Computed values

Task: estimate the PBEsol result for Sc2PBi(11-20) surface [#160] (film thickness 7.4 Å).
Answer: E_surf 1.19 J m-2